Simulation summary

Within r2SCAN, HfO$_{2}$:In (Pca2₁, 6.25% cation-site substitution, 1.56% of O sites vacant for charge balance) ((111) film at +2% biaxial strain, one quasi-random Hf30In2O63 cell, uniform polarization reversal with the polar and spacer layers swapping roles) (remark: not checked against measurements) is found to have an energy of the polarization-reversed state with respect to the starting state, for a fixed dopant arrangement of 2.1 meV per formula unit and a half of the polarisation reversal 2P_s along the c-axis of 43.0 μC cm⁻².